Computed values

Task: estimate the PBEsol on r2SCAN+rVV10 geometries result for a shorted metal-ferroelectric-metal structure of Pca2_1 HfO2(111) with Ru(0001) as top and bottom electrodes (6 cation planes thick, hcp Ru strained to fit the film, abrupt single-domain model, polarization counted from cubic fluorite, with 1/2 F added for each outermost cation at its top interface, polarized away from the top interface) (remark: the same calculation in HSE06 missed its lab check).
Answer: electron barrier (interface that the polarization points away from) 2.29 eV, electron barrier (interface that the polarization points toward) 2.06 eV, hole barrier (interface that the polarization points away from) 2.07 eV and hole barrier (interface that the polarization points toward) 2.30 eV

Q: What does HSE06 band edges on the r2SCAN+rVV10 line-up give for a shorted capacitor of polar (Pca21) Hf0.5Zr0.5O2 (001) between Ti-ended TiN(111) electrodes (8 cation planes thick, ordered alloy, rock-salt TiN strained to fit the film, abrupt single-domain model, polarization counted from cubic fluorite, with Zr in place of all the outermost cations at its top interface, polarized away from the top interface) (remark: this method missed its lab check; the film became distorted at an interface)?
A: The electron barrier (interface that the polarization points away from) is 1.40 eV, the electron barrier (interface that the polarization points toward) is 0.81 eV, the hole barrier (interface that the polarization points away from) is 4.34 eV and the hole barrier (interface that the polarization points toward) is 4.93 eV.

Q: What does LDA on r2SCAN+rVV10 geometries give for a shorted capacitor of polar (Pca21) ZrO2 (001) between W(110) electrodes (8 cation planes thick, bcc W strained to fit the film, abrupt single-domain model, polarization counted from cubic fluorite, with 1/2 O removed and 1/2 F added for each outermost cation at its top interface, polarized toward the top interface) (remark: the same calculation in HSE06 missed its lab check)?
A: The electron barrier (interface that the polarization points away from) is 1.27 eV, the electron barrier (interface that the polarization points toward) is 1.22 eV, the hole barrier (interface that the polarization points away from) is 2.54 eV and the hole barrier (interface that the polarization points toward) is 2.59 eV.

Task: estimate the PBEsol on r2SCAN+rVV10 geometries result for a shorted metal-ferroelectric-metal structure of Pca2_1 Hf0.5Zr0.5O2(111) with Ru(0001) as top and bottom electrodes (6 cation planes thick, ordered alloy, hcp Ru strained to fit the film, abrupt single-domain model, polarization counted from cubic fluorite, with Sn in place of all the outermost cations at its top interface, polarized away from the top interface) (remark: the same calculation in HSE06 missed its lab check; the film became distorted at an interface).
Answer: electron barrier (interface that the polarization points away from) 2.18 eV, electron barrier (interface that the polarization points toward) 1.82 eV, hole barrier (interface that the polarization points away from) 1.78 eV and hole barrier (interface that the polarization points toward) 2.14 eV

Task: estimate the RPBE on r2SCAN+rVV10 geometries result for a shorted metal-ferroelectric-metal structure of Pca2_1 ZrO2(111) with Ru(0001) as top and bottom electrodes (6 cation planes thick, hcp Ru strained to fit the film, abrupt single-domain model, polarization counted from cubic fluorite, with 1/2 O added and 1/2 H added for each outermost cation at its top interface, polarized toward the top interface) (remark: the same calculation in HSE06 missed its lab check).
Answer: electron barrier (interface that the polarization points away from) 1.51 eV, electron barrier (interface that the polarization points toward) 2.06 eV, hole barrier (interface that the polarization points away from) 2.43 eV and hole barrier (interface that the polarization points toward) 1.88 eV

Q: What does LDA on r2SCAN+rVV10 geometries give for a shorted capacitor of wurtzite Zn0.67Mg0.33O (0001) between Si-ended CoSi2(111) electrodes (8 cation planes thick, ordered alloy with zigzag chains of the rarer cation, fluorite-type CoSi2 strained to fit the film, single domain) (remark: the same calculation in HSE06 missed its lab check; an electrode reconstructed; an interface reacted; a band edge is near the Fermi level in r2SCAN+rVV10, so carriers may spill into the film)?
A: The electron barrier (interface that the polarization points away from) is -0.49 eV, the electron barrier (interface that the polarization points toward) is -0.21 eV, the hole barrier (interface that the polarization points away from) is 2.14 eV and the hole barrier (interface that the polarization points toward) is 1.86 eV.

Q: What does PBEsol with a finer k-mesh on r2SCAN+rVV10 geometries give for a shorted capacitor of tetragonal (P4mm) PbTiO3 (001) on SrO-ended SrRuO3(001) and under Au(001) (17 cation planes thick, ending in TiO2, cubic perovskite SrRuO3 and fcc Au strained to fit the film, abrupt single-domain model, polarized away from the top interface) (remark: the same calculation in HSE06 missed its lab check; the top electrode is strained by up to 5.7%; sensitive to the k-mesh; carriers spilled into the film in r2SCAN+rVV10, so barriers and fields reflect a pinned band edge, not the interface)?
A: The electron barrier (interface that the polarization points away from) is 0.89 eV, the electron barrier (interface that the polarization points toward) is -0.26 eV, the hole barrier (interface that the polarization points away from) is 0.72 eV and the hole barrier (interface that the polarization points toward) is 1.87 eV.

Task: estimate the r2SCAN+rVV10 result for a shorted parallel-plate capacitor made of (0001)-oriented WZ Al0.67Sc0.33N and (111)-oriented, titanium-terminated TiN electrodes (8 cation planes thick, ordered alloy with zigzag chains of the rarer cation, rock-salt TiN strained to fit the film, single domain, with Mg in place of all the outermost cations at its top interface, polarized away from the top interface) (remark: the same calculation in HSE06 missed its lab check; the electrode is strained by up to 5.6%).
Answer: electron barrier (interface that the polarization points away from) 1.62 eV, electron barrier (interface that the polarization points toward) 1.75 eV, hole barrier (interface that the polarization points away from) 1.71 eV and hole barrier (interface that the polarization points toward) 1.58 eV